Within PBEsol on r²SCAN+rVV10 geometries, a free-standing (101) film of 6 cation layers cut from tetragonal (P42/nmc) ZrO2 (indexed on a 3.6 × 3.6 × 5.2 Å cell, with 2 H2O taken up on each face, doped with 2 Y for Zr and 1 O vacancy per 45 Å² cell, dopants in the second cation layer) (remark: the same calculation in r2SCAN+rVV10 missed its lab check; includes a lasting rearrangement of the host) is found to have a dopant segregation energy E_seg referenced to the film's middle layers (negative when segregation is favoured) of -0.287 eV per Y.

The O atom (of those within 4 Å) whose 1s level changes most at an O vacancy (charge 0) in amorphous phase of In-Ga-Zn-O with 3:1:1 cation stoichiometry was studied in r²SCAN with half a core hole (remark: such values missed their lab check; a learned potential made the glass; some sites may ionize in a larger cell; some sites aren't minima in HSE06; some sites include a lasting rearrangement of the glass), where its O K-edge onset (σ = 0.25 Mb, 1 eV broadening, calibrated to expt. ZnO peak, avg. of 31 sites) equals 531.32 eV, its minimum O K-edge absorption onset over 31 sites (cross-section threshold 0.25 Mb, 1 eV broadening, calibrated to the measured ZnO peak) equals 529.60 eV, its O K-edge onset (σ = 0.25 Mb, 1 eV broadening, calibrated to expt. ZnO peak, max. of 31 sites) equals 532.36 eV, its site-to-site variation in the oxygen K-edge onset (1σ, 31 sites) equals 0.67 eV, its ⟨E_onset⟩ of O K-edge XAS over the 3 sites bound to 2 In and 1 Ga (σ = 0.25 Mb, 1 eV smearing, energy scale set by the measured ZnO peak) equals 531.33 eV and its 3-site average of the K-shell photoabsorption threshold Eth of O in a coordination environment of 2 In, 1 Ga and 1 Zn (0.25 Mb crossing, 1 eV smearing, calibrated to the experimental ZnO peak position) equals 531.56 eV.

A Ta substitutional on Sb (Ta_Sb) in orthorhombic Sb2S3 (on the 4c site with 5 S neighbours at a mean 2.70 Å) was studied in r²SCAN+rVV10 with HSE06 band edges (remark: a lower state may be missing; a charge may not be stable; a further charge may be stable), where its q_min (lowest stable charge state) equals -2 e.

Within r²SCAN with half a core hole, an O atom (neighbours Zn at 2.10 Å (which has 4 O), In at 2.19 Å (5 O), Zn at 2.21 Å (5 O), In at 2.30 Å (6 O); 2.35 Å from the defect) at an O vacancy (charge +2; the missing O was bonded to 2 In and 2 Zn; nearest metals Zn at 2.1 Å, In at 2.3 Å, Zn at 2.5 Å, In at 3.0 Å and In at 3.6 Å) in amorphous InZnO_x (In/Zn = 1/1) (1 eV broadening, energy scale calibrated to ZnO's measured peak) (remark: such values missed their lab check; a learned potential made the glass; includes a lasting rearrangement of the glass) is found to have an O K-edge XANES onset energy at σ = 0.25 Mb of 530.85 eV, an O K-edge XAS centroid (528–548 eV) of 537.84 eV, a photon energy of the 1st of 2 absorption maxima at the oxygen K edge of 533.0 eV and an absorption peak position E_peak at the O K edge (peak 2 of 2) of 539.1 eV.

one H sitting in an O vacancy of amorphous In-Sb oxide having In:Sb = 5:1 was studied in HISS (remark: a learned potential made the glass; not checked against measurements; in r2SCAN it would probably ionise first at some sites), where its inter-site standard deviation of the lowest single-step barrier, metal-bound H to hydroxyl, charge +1 equals 0.64 eV and its site-to-site variation (standard deviation) of the lowest single-step migration energy, H moving among metals at charge +1 equals 0.67 eV.

The reaction Ge-Se + H2O → Ge-OH + H-Se of one molecule with one Ge-Se bond in vitreous GeSe2 (at one 2.34 Å bond picked for a low transition state, with the attacked Ge bonded to 4 Se, and the leaving Se to 2 Ge at an angle of 103° to the bond) was studied in PBE0-D3(BJ) on r²SCAN+rVV10 geometries (remark: not checked against measurements; a learned potential made the glass), where its initial-state energy (molecule next to the bond) referenced to the free gas and the bare glass equals 0.10 eV.

An O atom (bonded to 1 In and 2 Ga; 3.04 Å from the defect) at interstitial H (charge -1; as a hydroxyl; nearest metals Ga at 2.4 Å, In at 2.5 Å, In at 2.6 Å, Ga at 3.1 Å and In at 3.2 Å) in amorphous InGaO_x (In/Ga = 1/1) was studied in r2SCAN (remark: such values missed their lab check; a learned potential made the glass; metals trap two of the electrons, and in HSE06 such forms are almost never as stable as charge +1; includes a lasting rearrangement of the glass), where its oxygen-17 quadrupolar coupling C_Q equals 4.61 MHz and its EFG asymmetry parameter η equals 0.15.

Within r²SCAN+rVV10, polar orthorhombic (Pca21) Hf0.5Zr0.5O2 with Y on 12.5% of the cation sites and compensating vacancies on 3.12% of the O sites (clamped to the polar phase's (001) plane at -2% biaxial strain, in its own lowest orientation, one quasi-random Hf14Zr14Y4O62 cell) (remark: not checked against measurements) is found to have a total energy relative to the ferroelectric orthorhombic (Pca2_1) film of -25.0 meV per formula unit.